DFT results

r2SCAN on HSE06 geometries run on magnesium oxide MgO (Fm3̄m), nitrogen incorporated on the oxygen sublattice neighboring nitrogen incorporated on the oxygen sublattice, net charge +3, spin state S = 1/2, defect symmetry ~C2v finished: total magnesium spin population = 0.10 electrons, total nitrogen spin population = 0.83 electrons, total oxygen spin population = 0.07 electrons